Calculated properties

polar orthorhombic (Pca21) Hf0.5Zr0.5O2 with Al on 12.5% of the cation sites and Ta on 12.5% of the cation sites, at zero stress, single quasirandom Hf12Zr12Al4Ta4O64 supercell without domain walls, tensor axes: 1 long axis, 3 along P (P = 0 in fluorite) by r²SCAN (remark: not checked against measurements; the polar phase is strongly distorted; uncertain, as one strain is very soft) => piezoelectric charge coefficient (d31) -270.0 pm/V, piezoelectric charge coefficient (d32) 32.7 pm/V, piezoelectric charge coefficient (d15) -230.6 pm/V, piezoelectric charge coefficient (d24) -102.2 pm/V
wurtzite AlN with Li on 16.7% of the cation sites and Ta on 16.7% of the cation sites, stress-free, one quasi-random Al32Li8Ta8N48 cell, single domain by r2SCAN+rVV10 (remark: this method missed its lab check; uncertain, as one strain is very soft) => piezoelectric charge coefficient (d31) -10.1 pm/V, piezoelectric charge coefficient (d15) -1.0 pm/V
wurtzite AlN with 33.3% Mg and 16.7% V on the cation sublattice, stress-free, Al24Mg16V8N48 SQS supercell, one configuration, monodomain by r2SCAN+rVV10 (remark: this method missed its lab check) => piezoelectric charge coefficient (d31) -5.8 pm/V, piezoelectric charge coefficient (d15) -1.8 pm/V
AlN (wurtzite), Sc content 45.8% of cation sites, stress-free, Al26Sc22N48 SQS supercell, one configuration, monodomain by r²SCAN (remark: uncertain, as one strain is very soft) => piezoelectric charge coefficient (d31) -19.1 pm/V, piezoelectric charge coefficient (d15) -1.6 pm/V
polar orthorhombic (Pca21) ZrO2 with Sr on 6.25% of the cation sites and compensating vacancies on 3.12% of the O sites, with the dopants filling adjacent cation planes in turn, normal to the polar phase's c axis, stress-free, Zr30Sr2O62 cell, single domain, axis 1 the long one and 3 along the polarization as counted from fluorite by r2SCAN+rVV10 (remark: not checked against measurements) => piezoelectric charge coefficient (d31) 1.7 pm/V, piezoelectric charge coefficient (d32) -8.4 pm/V, piezoelectric charge coefficient (d15) -0.9 pm/V, piezoelectric charge coefficient (d24) 8.7 pm/V
Ca-doped polar orthorhombic ZrO2 (Pca2₁) with Ca on 9.38% of cation sites and charge-compensating vacancies on 4.69% of O sites, at zero stress, single quasirandom Zr29Ca3O61 supercell without domain walls, tensor axes: 1 long axis, 3 along P (P = 0 in fluorite) by GGA-PBEsol (remark: not checked against measurements; the polar phase is strongly distorted; uncertain, as one strain is very soft) => piezoelectric charge coefficient (d31) 0.8 pm/V, piezoelectric charge coefficient (d32) -2.3 pm/V, piezoelectric charge coefficient (d15) 1.4 pm/V, piezoelectric charge coefficient (d24) 13.8 pm/V
polar orthorhombic (Pca21) ZrO2 with Lu on 12.5% of the cation sites and compensating vacancies on 3.12% of the O sites, stress-free, one quasi-random Zr28Lu4O62 cell, single domain, axis 1 the long one and 3 along the polarization as counted from fluorite by HSE (remark: not checked against measurements; the polar phase is strongly distorted; uncertain, as one strain is very soft) => piezoelectric charge coefficient (d31) 0.4 pm/V, piezoelectric charge coefficient (d32) -3.3 pm/V, piezoelectric charge coefficient (d15) -1.3 pm/V, piezoelectric charge coefficient (d24) 16.6 pm/V
charge-compensated La/Si co-doped polar orthorhombic Hf0.5Zr0.5O2 (Pca2_1) with La on 12.5% and Si on 6.25% of cation sites and vacancies on 3.12% of O sites, at zero stress, single quasirandom Hf13Zr13La4Si2O62 supercell without domain walls, tensor axes: 1 long axis, 3 along P (P = 0 in fluorite) by HSE (remark: not checked against measurements; the polar phase is strongly distorted) => piezoelectric charge coefficient (d31) -4.5 pm/V, piezoelectric charge coefficient (d32) -2.5 pm/V, piezoelectric charge coefficient (d15) -3.6 pm/V, piezoelectric charge coefficient (d24) 8.6 pm/V